DFT results

Q: What does DFT-PBEsol give for Co1 Cu2 (Cmcm)?
A: The ΔE$_f$ is 0.2 eV/atom.